NaAu(CN3S2)2·3H2O [P-1], (100) surface, ending in HO (out of NSHO2) over 2 H (out of N2H2), 2 N (out of N2H2), NSO (out of NSHO2) and N, from the bulk band edges | r²SCAN+rVV10 | electron affinity: 3.59 eV
Sn8Ba13Si6As22 [#121], potassium atom occupying a barium lattice site (K_Ba), 2a position (0, 0, 0), optimal growth conditions for forming this defect | r²SCAN+rVV10 with HSE06 band edges | energy of defect formation with the Fermi level at the gap centre: 0.09 eV
K3BAs2 (11-1) surface [#15], K-terminated, with As beneath, from the bulk band edges | HSE06 | electron affinity: 1.23 eV
HfSiO4 [I41/amd], Si on Hf's site next to a vacancy of Hf | r2SCAN (remark: Si_Hf–v_Hf(-4) may not be converged) | metastable (-4/-3) level relative to the valence band maximum: 1.10 eV